Calculated properties

CdPbSSe (R3m), (0001) plane strained biaxially by +1.6%
functional: PBEsol
lattice strain perpendicular to the (0001) planes: -1.796 %

MgS2SeZn2 (P3m1), (0001) plane strained biaxially by +1.5%
functional: PBE
lattice strain perpendicular to the (0001) planes: -0.955 %

CoNi3Si4 (R3), (0001) plane strained biaxially by +1%
functional: PBE
lattice strain perpendicular to the (0001) planes: -0.914 %

In2Ga5P7 (R3m), +1.5% biaxial strain in the (0001) plane
functional: PBE
lattice strain perpendicular to the (0001) planes: -0.657 %

W2MoReS8 (P3m1), -0.8% biaxial strain in the (0001) plane
functional: PBE+D3(BJ)
lattice strain perpendicular to the (0001) planes: 0.449 %

rhombohedral BiFeO3 (R3c), +1.5% biaxial strain in the (0001) plane
functional: PBE
lattice strain perpendicular to the (0001) planes: -0.973 %

MnTe (P6_3/mmc), (0001) plane strained biaxially by +2.4%
functional: PBEsol
lattice strain perpendicular to the (0001) planes: -1.903 %

MoRh (R-3m), (0001) plane strained biaxially by +2%
functional: PBEsol
lattice strain perpendicular to the (0001) planes: -1.059 %

grattarolaite (Fe3PO7) (R3m), -1.2% biaxial strain in the (0001) plane
functional: PBE
remark: not the ground state
lattice strain perpendicular to the (0001) planes: 1.146 %

Zr6NiTe2 (P-62m), +1.2% biaxial strain in the (0001) plane
functional: PBEsol
lattice strain perpendicular to the (0001) planes: -1.000 %

Mo2S3Te (P3m1), -4.5% biaxial strain in the (0001) plane
functional: r²SCAN+D3(BJ)
lattice strain perpendicular to the (0001) planes: 1.882 %

hexagonal CsMgCl3 (P63/mmc), +0.5% biaxial strain in the (0001) plane
functional: PBE
lattice strain perpendicular to the (0001) planes: -0.072 %

PtNi3Si4 (R3), -3% biaxial strain in the (0001) plane
functional: PBE
lattice strain perpendicular to the (0001) planes: 4.000 %

Zr2InC MAX phase (P63/mmc), -1.5% biaxial strain in the (0001) plane
functional: r2SCAN
lattice strain perpendicular to the (0001) planes: 0.797 %

Mo4SSeTe6 (P3m1), -1.6% biaxial strain in the (0001) plane
functional: r²SCAN+rVV10
lattice strain perpendicular to the (0001) planes: 0.819 %

Sb2SnTe4 (R-3m), (0001) plane strained biaxially by +0.8%
functional: rev-vdW-DF2
lattice strain perpendicular to the (0001) planes: -0.899 %